Calculated properties

Task: estimate the r²SCAN+rVV10 result for 2H-InAs.
Answer: net magnetic moment μ 0.00 Bohr magnetons per atom

Task: estimate the r2SCAN result for MgSi16O32 (P2/m, monoclinic).
Answer: net magnetic moment μ 0.00 Bohr magnetons per atom

Task: estimate the r²SCAN+D4 result for BC20BrF14 (P-1).
Answer: net magnetic moment μ 0.00 Bohr magnetons per atom

Task: estimate the r2SCAN result for Sr6Tl2Ga9Al6Ge31 (R3, rhombohedral).
Answer: net magnetic moment μ 0.00 Bohr magnetons per atom

Q: What does r2SCAN give for RbBaTiTaO6 (P3m1, trigonal)?
A: The net magnetic moment μ is 0.00 Bohr magnetons per atom.

Q: What does HSE06 give for CsBa2Br5 (Cmcm, orthorhombic)?
A: The net magnetic moment μ is 0.00 Bohr magnetons per atom.

Q: What does r2SCAN give for Sr(ClO3)2 (P2_1, monoclinic)?
A: The net magnetic moment μ is 0.00 Bohr magnetons per atom.

Q: What does r²SCAN+rVV10 give for InAs2Se6 (C2/c, monoclinic)?
A: The net magnetic moment μ is 0.00 Bohr magnetons per atom.

Task: estimate the r2SCAN result for KNiF5 (P21/c).
Answer: net magnetic moment μ 0.00 Bohr magnetons per atom

Q: What does r2SCAN give for Fe4RuSi5 (P4/mmm, tetragonal)?
A: The net magnetic moment μ is 0.00 Bohr magnetons per atom.

Q: What does r²SCAN+U give for CuZn2As2O6 (Pbam, orthorhombic)?
A: The net magnetic moment μ is 0.00 Bohr magnetons per atom.

Task: estimate the r²SCAN+rVV10 result for Cu2In2SnS5 (P1, triclinic).
Answer: net magnetic moment μ 0.00 Bohr magnetons per atom

Task: estimate the r2SCAN result for Cr4AlSiB4 (P2/m, monoclinic).
Answer: net magnetic moment μ 0.01 Bohr magnetons per atom

Task: estimate the r²SCANh result for ordered Ga0.5Al1.5O3 (R-3, rhombohedral).
Answer: net magnetic moment μ 0.00 Bohr magnetons per atom

Q: What does r2SCAN give for Ta3Ge2 (P4/mbm, tetragonal)?
A: The net magnetic moment μ is 0.00 Bohr magnetons per atom.

Q: What does r²SCAN+U give for GaCrTeO6 (P4_2nm, tetragonal)?
A: The net magnetic moment μ is 0.00 Bohr magnetons per atom.

Task: estimate the HSE06+D3 result for BaSe2 (Cmce, orthorhombic).
Answer: net magnetic moment μ 0.00 Bohr magnetons per atom

Q: What does HSE06 give for Rb2PbUO6 (Fm-3m, cubic)?
A: The net magnetic moment μ is 0.00 Bohr magnetons per atom.

Q: What does r2SCAN give for Ca7Nb8O24 (Pm, monoclinic)?
A: The net magnetic moment μ is 0.00 Bohr magnetons per atom.

Task: estimate the r2SCAN result for Be2SiP2S (I-4m2, tetragonal).
Answer: net magnetic moment μ 0.00 Bohr magnetons per atom

Q: What does r2SCAN give for Zr2GaC MAX phase?
A: The net magnetic moment μ is 0.00 Bohr magnetons per atom.

Task: estimate the r²SCAN+rVV10 result for CuMg2Se6 (P21/c).
Answer: net magnetic moment μ 0.00 Bohr magnetons per atom

Task: estimate the r2SCAN result for BSO4F (P3, trigonal).
Answer: net magnetic moment μ 0.00 Bohr magnetons per atom

Task: estimate the r²SCAN+U result for Cs4BiFeO6 (Amm2).
Answer: net magnetic moment μ 0.00 Bohr magnetons per atom

Task: estimate the optB86b-vdW result for Ti2CTe2 (R-3m).
Answer: net magnetic moment μ 0.00 Bohr magnetons per atom

Q: What does HSEsol give for Ba3MgTe2S3 (P6_3/m, hexagonal)?
A: The net magnetic moment μ is 0.00 Bohr magnetons per atom.

Task: estimate the HSE06+D3 result for Li4Be2P2S (P-3m1, trigonal).
Answer: net magnetic moment μ 0.00 Bohr magnetons per atom

Task: estimate the r2SCAN result for Ti4C3O (R-3m, rhombohedral).
Answer: net magnetic moment μ 0.00 Bohr magnetons per atom

Q: What does HSE06+D3 give for Li2Mg4Si2Te (P-3m1, trigonal)?
A: The net magnetic moment μ is 0.00 Bohr magnetons per atom.

Task: estimate the r2SCAN result for NaLaAl4Si4 (P4/mmm, tetragonal).
Answer: net magnetic moment μ 0.00 Bohr magnetons per atom

Q: What does r2SCAN give for Ta2W3Sb2 (I4/mmm, tetragonal)?
A: The net magnetic moment μ is 0.00 Bohr magnetons per atom.

Task: estimate the r²SCAN+U result for Ca2Ni3O8 (C2/m).
Answer: net magnetic moment μ 0.00 Bohr magnetons per atom